First-principles data

Within r²SCAN, RbAlBr<sub>5</sub>Cl in #1 (remark: doubtful) is found to have an electron band mass of 1.69 mₑ.

Within GGA-PBEsol, Na<sub>2</sub>LiMoF<sub>6</sub> in #225 is found to have an electron band mass of 0.59 mₑ.

Within DFT-LDA, MgSiO<sub>3</sub> in #72 is found to have an electron band mass of 0.50 mₑ.

Within DFT-LDA, La<sub>2</sub>InSbTe<sub>6</sub> in #8 (remark: doubtful: the gap is so narrow that the bands may be inverted) is found to have an electron band mass of 0.38 mₑ.

LiYPdSi in F-43m was studied in BEEF-vdW, where its electron band mass equals 0.45 mₑ.

Within HSE, CsNaZnS<sub>2</sub> in #15 is found to have an electron band mass of 0.27 mₑ.

LiNb<sub>3</sub>O<sub>8</sub> in #15 was studied in DFT-LDA, where its electron band mass equals 1.42 mₑ.

Within EV93, Mg<sub>2</sub>AgInSe<sub>4</sub> in #121 is found to have an electron band mass of 0.20 mₑ.

BaPbSSe in #160 was studied in r²SCAN, where its electron band mass equals 0.28 mₑ.

Within r²SCAN, Mg<sub>2</sub>In<sub>2</sub>Br<sub>5</sub>Cl in #139 is found to have an electron band mass of 0.36 mₑ.

Within DFT-LDA, Sr<sub>4</sub>TeS<sub>3</sub> in #221 is found to have an electron band mass of 0.39 mₑ.

Within GGA-PBEsol, PbHgSTe in #25 (remark: doubtful: it relaxed to a cell whose proportions differ from the given one's by over 8%) is found to have an electron band mass of 0.40 mₑ.

Zn<sub>3</sub>In<sub>3</sub>AsP<sub>2</sub>Te<sub>3</sub> in #8 was studied in BLYP+D3, where its electron band mass equals 0.04 mₑ.

Cd<sub>3</sub>Hg<sub>2</sub>Zn<sub>2</sub>Te<sub>7</sub> in #160 was studied in r²SCAN, where its electron band mass equals 0.05 mₑ.

InGaSe<sub>2</sub> in #11 was studied in HLE16, where its electron band mass equals 0.64 mₑ.

Ca<sub>2</sub>ScAuO<sub>6</sub> in #225 was studied in GGA-PBEsol (remark: doubtful), where its electron band mass equals 0.51 mₑ.

Within HSE, B4PN3 in Imm2 is found to have an electron band mass of 0.44 mₑ.

K<sub>2</sub>LaYTe<sub>4</sub> in #10 was studied in r²SCAN (remark: doubtful), where its electron band mass equals 0.54 mₑ.

Hg<sub>3</sub>In<sub>3</sub>AsP<sub>2</sub>Se<sub>3</sub> in #8 was studied in HSE, where its electron band mass equals 0.04 mₑ.

LiLa<sub>2</sub>AuO<sub>2</sub>Se<sub>2</sub> in #115 was studied in r2SCAN+D3(BJ)-ATM, where its electron band mass equals 0.30 mₑ.

SiGe<sub>3</sub>N<sub>4</sub>O<sub>2</sub> in #1 was studied in r²SCAN, where its electron band mass equals 0.37 mₑ.

YHgO<sub>6</sub>I in #149 was studied in r2SCAN+D3(BJ), where its electron band mass equals 0.44 mₑ.

Mg6SeSTe4 in C2/m, No. 12 was studied in GGA-PBEsol (remark: doubtful), where its electron band mass equals 0.24 mₑ.

In2TeSSe in Cc was studied in PBEsol+D3(BJ) (remark: doubtful: it relaxed to a cell whose proportions differ from the given one's by over 8%), where its electron band mass equals 0.18 mₑ.

Within HSE, Ca2Y2AgAuSe2Te4 in Amm2 is found to have an electron band mass of 0.74 mₑ.

Within GGA-PBEsol, Ca<sub>2</sub>OPo in #129 is found to have an electron band mass of 0.31 mₑ.

Within MS2, In2Ga2AlP5 in R3m is found to have an electron band mass of 0.13 mₑ.

Pb<sub>2</sub>SnSSe<sub>2</sub> in #107 was studied in r²SCAN, where its electron band mass equals 0.41 mₑ.

Within r²SCAN, Ca<sub>2</sub>MgO<sub>3</sub> in #164 is found to have an electron band mass of 0.69 mₑ.

Cs<sub>2</sub>Cd<sub>2</sub>SPo<sub>2</sub> in #12 was studied in mBEEF, where its electron band mass equals 0.19 mₑ.

Mg<sub>4</sub>VO<sub>5</sub> in #87 was studied in GGA-PBEsol (remark: not the ground state), where its electron band mass equals 0.35 mₑ.

Within TPSS, BeSnPAs in #24 is found to have an electron band mass of 0.32 mₑ.